Simulation summary

Crystal  Space group  Method  Remark  Formation enthalpy [eV per atom]
AlGa₂As₃  Cmc2₁  DFT-LDA  doubtful: it includes the strain energy of another functional's geometry  -0.35